- dication [InBr(H₂O)₅]²⁺ in water, octahedral, singlet: ωB97M-V/SMD//B3LYP-D4 with no outer waters HOMO energy -10.409 eV, LUMO energy (may be a diffuse state) -0.224 eV, continuum solvation energy -1045.2 kJ/mol, dipole moment (about the center of mass) 21.93 D
- aqueous-phase [Ru(C₁₀H₈N₂)(H₂O)₄]3+, octahedral, doublet, ligand bound by 2 ring N; ligand, in any protonation state: 2,2′-bipyridine: ωB97M-V/SMD//B3LYP-D4 with no outer waters HOMO energy -9.631 eV, LUMO energy (may be a diffuse state) -1.862 eV, continuum solvation energy -1644.7 kJ/mol, dipole moment (about the center of mass) 9.19 D